First-principles data

| crystal | case | method | remark | result |
|---|---|---|---|---|
| dissociation step *Ru(PF$_{3}$)$_{5}$ → *Ru(PF$_{3}$)$_{4}$ + *PF$_{3}$ on H/Ru(0001) with 7.5 H atoms per nm² already on the surface | in-plane cell area 1.59 nm² | harmonic transition-state theory on optB88-vdW//rev-vdW-DF2 | the same calculation in rev-vdW-DF2 missed its lab check on clean surfaces' barriers; the barrier may be too high, as the path starts above the reactants' lowest state; no saddle was found on the path; may be too fast, as any rise to the separated fragments isn't counted | log₁₀ of the forward rate constant k$_{f}$ (s⁻¹) at 200 °C -0.3; log₁₀ of the forward rate constant k$_{f}$ (s⁻¹) at 300 °C 1.8; log₁₀ of the forward rate constant k$_{f}$ (s⁻¹) at 400 °C 3.3; base-10 logarithm of the reaction probability per incident gas molecule at 300 °C, if not blocked by the layer -9.2 |
| the reaction HCHO* → HCO* + H* on Ir(111) precovered with 1.9 (EtCp) per nm² | 1.61 nm² cell | harmonic transition-state theory on optB88-vdW//rev-vdW-DF2 | the same calculation in rev-vdW-DF2 missed its lab check on clean surfaces' barriers; the saddle is mainly another motion than the bond's breaking | log₁₀ of the forward rate constant k$_{f}$ (s⁻¹) at 200 °C 11.9; log₁₀ of the forward rate constant k$_{f}$ (s⁻¹) at 300 °C 12.1; log₁₀ of the forward rate constant k$_{f}$ (s⁻¹) at 400 °C 12.2; log10 of the reverse rate coefficient in s⁻¹ per surface site at 300 °C, for unit coverages of the reacting species 6.6 |
| surface reaction Co(CO)$_{4}$(a) → Co(CO)$_{3}$(a) + CO(a) on Si-terminated CoSi$_{2}$(111) with H preadsorbed at 8.1 atoms nm⁻² | in-plane cell area 1.12 nm² | harmonic transition-state theory on RPBE//rev-vdW-DF2 | the layer has a lower arrangement that the search missed; may be too fast, as any rise to the separated fragments isn't counted | log₁₀ of the forward rate constant k$_{f}$ (s⁻¹) at 200 °C 7.9; log₁₀ of the forward rate constant k$_{f}$ (s⁻¹) at 300 °C 8.8; log₁₀ of the forward rate constant k$_{f}$ (s⁻¹) at 400 °C 9.5; base-10 logarithm of the reaction probability per incident gas molecule at 300 °C, if not blocked by the layer -6.8 |
| the reaction Al(C2H5)2(Cp)* → Al(C2H5)2* + (Cp)* on Al-terminated RuAl(100) | - | harmonic transition-state theory on RPBE//rev-vdW-DF2 | an adsorbate's ring lies on the surface, and has nearly left its metal | log₁₀ of the forward rate constant k$_{f}$ (s⁻¹) at 200 °C 9.2; log₁₀ of the forward rate constant k$_{f}$ (s⁻¹) at 300 °C 9.9; log₁₀ of the forward rate constant k$_{f}$ (s⁻¹) at 400 °C 10.5 |
| scission of Al(CH$_{3}$)Br* into AlBr* and CH$_{3}$* on Al-terminated ZrAl$_{3}$ (110) in the D0₂₃ (ZrAl3-type) structure | - | harmonic transition-state theory on r²SCAN+rVV10//rev-vdW-DF2 | the same calculation in rev-vdW-DF2 missed its lab check on barriers | log₁₀ of the forward rate constant k$_{f}$ (s⁻¹) at 200 °C 7.7; log₁₀ of the forward rate constant k$_{f}$ (s⁻¹) at 300 °C 8.5; log₁₀ of the forward rate constant k$_{f}$ (s⁻¹) at 400 °C 9.0; log10 of the reverse rate coefficient in s⁻¹ per surface site at 300 °C, for unit coverages of the reacting species 11.9 |
| reaction Rh(hfac)(CO)2* → Rh(CO)2* + hfac* on Rh(111) precovered with 11.4 Al per nm² | 1.57 nm² cell, hfac: hexafluoroacetylacetonate | harmonic transition-state theory on optB88-vdW//rev-vdW-DF2 | the same calculation in rev-vdW-DF2 missed its lab check on clean surfaces' barriers; the surface itself rearranges; it may split as it lands; the layer has a lower arrangement that the search missed; the search may have missed a lower arrangement of the layer; may be too fast, as any rise to the separated fragments isn't counted | log₁₀ of the forward rate constant k$_{f}$ (s⁻¹) at 200 °C 7.2; log₁₀ of the forward rate constant k$_{f}$ (s⁻¹) at 300 °C 8.2; log₁₀ of the forward rate constant k$_{f}$ (s⁻¹) at 400 °C 8.9 |
| the reaction Mo(CH2CHCH2)Cp(CO)2* + O* → Mo(CH2CHCH)Cp(CO)2* + OH* on Mo(110) precovered with 4.6 O per nm² | 1.75 nm² cell | harmonic transition-state theory on optB88-vdW//rev-vdW-DF2 | the same calculation in rev-vdW-DF2 missed its lab check on clean surfaces' barriers; may be too fast, as any rise to the separated fragments isn't counted | log10 of the forward rate constant in s⁻¹ at 200 °C, per site at unit coverages -3.3; log10 of the forward rate constant in s⁻¹ at 300 °C, per site at unit coverages -0.5; log10 of the forward rate constant in s⁻¹ at 400 °C, per site at unit coverages 1.5 |
| AlI$_{3}$* + CuI* → AlI$_{4}$* + Cu* on Al/Cu-terminated θ-CuAl$_{2}$(101) | - | harmonic transition-state theory on RPBE//rev-vdW-DF2 | further bonds break past the saddle | log10 of the forward rate constant in s⁻¹ at 200 °C, per site at unit coverages 5.0; log10 of the forward rate constant in s⁻¹ at 300 °C, per site at unit coverages 6.4; log10 of the forward rate constant in s⁻¹ at 400 °C, per site at unit coverages 7.3; log10 of the reverse rate coefficient in s⁻¹ per surface site at 300 °C, for unit coverages of the reacting species 13.1 |
| reaction Ti(N(CH3)2)3(Cp)* → Ti(N(CH3)2)2(Cp)* + N(CH3)2* on Si/Ti-terminated C54-TiSi2(131) (axes a < b < c) | - | harmonic transition-state theory on rev-vdW-DF2 | this method missed its lab check on barriers; an adsorbate's ring lies on the surface, and has nearly left its metal | log₁₀ of the forward rate constant k$_{f}$ (s⁻¹) at 200 °C 3.8; log₁₀ of the forward rate constant k$_{f}$ (s⁻¹) at 300 °C 5.4; log₁₀ of the forward rate constant k$_{f}$ (s⁻¹) at 400 °C 6.6 |
| Ta(CH$_{2}$)(CH$_{3}$)(ads) → Ta(CH$_{3}$)(ads) + CH$_{2}$(ads) on ε-TaN(10$\bar{1}$1) (N termination) | - | harmonic transition-state theory on optB88-vdW//rev-vdW-DF2 | the same calculation in rev-vdW-DF2 missed its lab check on barriers | log₁₀ of the forward rate constant k$_{f}$ (s⁻¹) at 200 °C 7.8; log₁₀ of the forward rate constant k$_{f}$ (s⁻¹) at 300 °C 8.9; log₁₀ of the forward rate constant k$_{f}$ (s⁻¹) at 400 °C 9.7; log10 of the reverse rate coefficient in s⁻¹ per surface site at 300 °C, for unit coverages of the reacting species 8.8 |
| decomposition of SiH$_{2}$I$_{2}$* to SiH$_{2}$I* + I* over silicon-terminated tetragonal WSi$_{2}$(112) with preadsorbed chlorine (8.0 atoms/nm²) | in-plane cell area 1.24 nm² | harmonic transition-state theory on RPBE//rev-vdW-DF2 | the surface itself rearranges; the layer rearranges into a lower form than its reference; the layer has a lower arrangement that the search missed; counts from the reactant's rearranged layer; the top may be too high, as its layer is in a higher form than the reactant's; may include a further rebuilding of the surface; no saddle, and the path may rise further; the reactant is unbound in this method, so this means little | log₁₀ of the forward rate constant k$_{f}$ (s⁻¹) at 200 °C -28.1; log₁₀ of the forward rate constant k$_{f}$ (s⁻¹) at 300 °C -21.1; log₁₀ of the forward rate constant k$_{f}$ (s⁻¹) at 400 °C -16.1 |
| splitting of surface-bound MoOCl into surface-bound MoO and one chlorine adatom on the molybdenum/silicon-terminated (110) face of tetragonal MoSi$_{2}$ | - | harmonic transition-state theory on r²SCAN+rVV10//rev-vdW-DF2 | the same calculation in rev-vdW-DF2 missed its lab check on barriers | log₁₀ of the forward rate constant k$_{f}$ (s⁻¹) at 200 °C -8.5; log₁₀ of the forward rate constant k$_{f}$ (s⁻¹) at 300 °C -4.8; log₁₀ of the forward rate constant k$_{f}$ (s⁻¹) at 400 °C -2.2; log10 of the reverse rate coefficient in s⁻¹ per surface site at 300 °C, for unit coverages of the reacting species 7.1 |
| loss of fluorine from Al(N(CH$_{3}$)$_{2}$)2F* to form Al(N(CH$_{3}$)$_{2}$)2* and F* on aluminum-terminated Ni$_{2}$Al$_{3}$(10$\bar{1}$1) | - | harmonic transition-state theory on RPBE//rev-vdW-DF2 | - | log₁₀ of the forward rate constant k$_{f}$ (s⁻¹) at 200 °C -0.1; log₁₀ of the forward rate constant k$_{f}$ (s⁻¹) at 300 °C 2.2; log₁₀ of the forward rate constant k$_{f}$ (s⁻¹) at 400 °C 3.7; log10 of the reverse rate coefficient in s⁻¹ per surface site at 300 °C, for unit coverages of the reacting species 5.9; common logarithm of the reaction probability per molecule striking the surface from the gas at 300 °C -1.5 |
| surface reaction CHCN* → CH* + CN* on η2 CuAl(001) (Al/Cu termination, b < c < a setting) | - | harmonic transition-state theory on r²SCAN+rVV10//rev-vdW-DF2 | the same calculation in rev-vdW-DF2 missed its lab check on barriers | log₁₀ of the forward rate constant k$_{f}$ (s⁻¹) at 200 °C -9.1; log₁₀ of the forward rate constant k$_{f}$ (s⁻¹) at 300 °C -5.1; log₁₀ of the forward rate constant k$_{f}$ (s⁻¹) at 400 °C -2.3; log10 of the reverse rate coefficient in s⁻¹ per surface site at 300 °C, for unit coverages of the reacting species -1.0 |
| reaction H2* + Cl* → HCl* + H* on Si-terminated IrSi(011) (axes b < a < c) precovered with 8.9 Cl per nm² | in-plane cell area 1.57 nm² | harmonic transition-state theory on r²SCAN+rVV10//rev-vdW-DF2 | the same calculation in rev-vdW-DF2 missed its lab check on clean surfaces' barriers | log10 of the forward rate constant in s⁻¹ at 200 °C, per site at unit coverages 6.6; log10 of the forward rate constant in s⁻¹ at 300 °C, per site at unit coverages 7.7; log10 of the forward rate constant in s⁻¹ at 400 °C, per site at unit coverages 8.5; log10 of the reverse rate coefficient in s⁻¹ per surface site at 300 °C, for unit coverages of the reacting species 2.6 |
| reaction Zr(cyclo[C(CH2)CHCHCHCH])(CH3O)(MeCp)(CH3)* → Zr(CH3O)(MeCp)(CH3)* + cyclo[C(CH2)CHCHCHCH]* on Si-terminated ZrSi2(021) (axes c < a < b) | - | harmonic transition-state theory on RPBE//rev-vdW-DF2 | - | log₁₀ of the forward rate constant k$_{f}$ (s⁻¹) at 200 °C -4.4; log₁₀ of the forward rate constant k$_{f}$ (s⁻¹) at 300 °C -1.3; log₁₀ of the forward rate constant k$_{f}$ (s⁻¹) at 400 °C 0.8; log10 of the reverse rate coefficient in s⁻¹ per surface site at 300 °C, for unit coverages of the reacting species -0.1 |